With r2SCAN meta-GGA, we obtain for wolframite-type MgWO4 (P2/c) (+1% biaxial strain in the (001) plane) a total energy per atom referenced to zero strain of 1.753 meV per atom and a half-trace of the in-plane stress tensor (compression negative) of 2.523 GPa.
Calculations on MgCd2HgSe4 (I-42m) (-2.4% biaxial strain in the (001) plane) with r2SCAN meta-GGA yield a total energy per atom referenced to zero strain of 4.537 meV per atom and a half-trace of the in-plane stress tensor (compression negative) of -1.093 GPa.
Calculations on TaNbBi2 (Pmm2) (biaxial ε∥ = -2%, (010) plane) with rev-vdW-DF2 yield a total energy per atom referenced to zero strain of 6.345 meV per atom and a half-trace of the in-plane stress tensor (compression negative) of -2.292 GPa.
With r2SCAN meta-GGA, we obtain for K2HfH6 (P-62m) (+1.5% biaxial strain in the (0001) plane) a total energy per atom referenced to zero strain of 1.606 meV per atom and a half-trace of the in-plane stress tensor (compression negative) of 1.330 GPa.
Calculations on MgGa2Se2Te2 (C2) (+2% (100) biaxial strain, out-of-plane dimension fixed) with MACE-MPA-0 (machine-learned potential) yield a total energy per atom referenced to zero strain of 5.238 meV per atom and a half-trace of the in-plane stress tensor (compression negative) of 1.334 GPa.
With DFT (PBEsol), we obtain for B1 calcium monoselenide ([111] axis strained uniaxially by +1%) a total energy per atom referenced to zero strain of 0.532 meV per atom and a uniaxial stress σ (positive in tension) of 0.704 GPa.
With DFT (PBEsol), we obtain for CuAl (Pm-3m) (+2.4% (001) biaxial strain, out-of-plane dimension fixed) (remark: doubtful) a total energy per atom referenced to zero strain of 9.606 meV per atom.
With DFT (PBEsol), we obtain for chalcopyrite CuAlS2 (I-42d) (-3% biaxial strain in the (110) plane) a total energy per atom referenced to zero strain of 16.25 meV per atom and a half-trace of the in-plane stress tensor (compression negative) of -4.839 GPa.
Calculations on LiH (lithium hydride) (R3m) (-4.5% (0001) biaxial strain, out-of-plane dimension fixed) with PET-MAD-S 1.6 (machine-learned potential) yield a total energy per atom referenced to zero strain of 13.31 meV per atom and a half-trace of the in-plane stress tensor (compression negative) of -6.364 GPa.
With GAM, we obtain for Ag4TiTe4 (I-42m) (-1.5% biaxial strain in the (110) plane) a total energy per atom referenced to zero strain of 2.463 meV per atom and a half-trace of the in-plane stress tensor (compression negative) of -0.661 GPa.
Calculations on Ge2SiN4 (Imma) (biaxial ε∥ = -2.25%, (001) plane) with PET-OMAD-S (machine-learned potential) yield a total energy per atom referenced to zero strain of 14.28 meV per atom and a half-trace of the in-plane stress tensor (compression negative) of -11.11 GPa.
With r2SCAN meta-GGA, we obtain for baddeleyite-type TiO2 (P21/c) (+3% shear strain between [100] and [010]) a total energy per atom referenced to zero strain of 3.376 meV per atom and a tangential stress of 3.726 GPa.
Calculations on double perovskite strontium aluminum niobate ([111] axis strained uniaxially by +1.5%) with r²SCAN+D3(BJ)+SOC yield a total energy per atom referenced to zero strain of 2.536 meV per atom and a uniaxial stress σ (positive in tension) of 4.627 GPa.
Calculations on Lu3HfPd4 (Cm) ([001] axis strained uniaxially by -0.8%) with PET-OMat-S (machine-learned potential) yield a total energy per atom referenced to zero strain of 0.357 meV per atom and a uniaxial stress σ (positive in tension) of -0.717 GPa.
With PET-MAD-S 1.6 (machine-learned potential), we obtain for RaAuSeF (P4/nmm) (biaxial ε∥ = -1.5%, (110) plane) a total energy per atom referenced to zero strain of 1.200 meV per atom and a half-trace of the in-plane stress tensor (compression negative) of -0.486 GPa.
With r²SCAN+rVV10, we obtain for SnO (stannous oxide) (Pmn2_1) (biaxial ε∥ = +1%, (001) plane) a total energy per atom referenced to zero strain of 0.615 meV per atom and a half-trace of the in-plane stress tensor (compression negative) of 0.518 GPa.
Calculations on LaY2LuO6 (P3m1) (-1.5% (0001) biaxial strain, out-of-plane dimension fixed) with DFT (PBEsol) yield a total energy per atom referenced to zero strain of 7.783 meV per atom and a half-trace of the in-plane stress tensor (compression negative) of -6.262 GPa.
Calculations on ScInAl2N4 (P-4m2) (+1.2% biaxial strain in the (100) plane) with rSCAN yield a total energy per atom referenced to zero strain of 3.866 meV per atom and a half-trace of the in-plane stress tensor (compression negative) of 4.193 GPa.
Calculations on TiFeCoSi (F-43m) (+1.5% (001) biaxial strain, out-of-plane dimension fixed) with MACE-MPA-0 (machine-learned potential) yield a total energy per atom referenced to zero strain of 8.837 meV per atom and a half-trace of the in-plane stress tensor (compression negative) of 7.835 GPa.
With DFT-LDA, we obtain for PbSnSSe (R3m) (uniaxial strain ∥ [1-100]: +1.6%, transverse dimensions constant) a total energy per atom referenced to zero strain of 2.023 meV per atom and a uniaxial stress σ (positive in tension) of 1.606 GPa.
With r²SCAN+D3(BJ)-ATM, we obtain for Ruddlesden-Popper distrontium titanate (+1.2% [110]/[001] shear strain) a total energy per atom referenced to zero strain of 0.443 meV per atom and a tangential stress of 0.878 GPa.
Calculations on elemental silicon-III (biaxial ε∥ = -2%, (001) plane) with r2SCAN meta-GGA yield a total energy per atom referenced to zero strain of 10.54 meV per atom and a half-trace of the in-plane stress tensor (compression negative) of -4.506 GPa.
Calculations on In3GaTe2Se2 (R3m) (+2.25% [1-100]/[11-20] shear strain) with rVV10 yield a total energy per atom referenced to zero strain of 0.950 meV per atom and a tangential stress of 0.417 GPa.
Calculations on RbMgAgTe2 (I-4m2) ([001] axis strained uniaxially by -0.5%) with r2SCAN meta-GGA yield a total energy per atom referenced to zero strain of 0.076 meV per atom and a uniaxial stress σ (positive in tension) of -0.155 GPa.